Calculated properties

Calculations on the CGeSi (1 1 0) surface (I4$_{1}$md) (film thickness 14.2 Å) with DFT-r2SCAN yield a theoretical minimum direct band gap of 0.212 eV.